Y2Ir5B2 (R-3m) by r2SCAN -> E_f -0.81 eV atom⁻¹
Nb4SbS8 (P6_3/mmc) by r2SCAN -> dNN(Nb–S) 2.46 Å, dNN(Sb–S) 2.73 Å